First-principles data

ordered Ge₀.₂₅Si₀.₇₅ [Pmn2₁, #31] ((001)-plane biaxial strain: +1.5%) was studied in GW (G0W0 from PBE) (remark: doubtful: the step to a band edge, which was taken from another method's bands, may not hold here), where its calculated smallest direct gap equals 0.842 eV.
Within DFT-PBE, Cu₂CoSnS₄ [Fmm2, #42] (uniaxially strained by +2% along [001]) is found to have a magnetic moment of 0.00 μB/atom.